Calculated properties

## HfZr2CN2 (space group P-3m1)
WC results
computed bandgap energy: 0.00 eV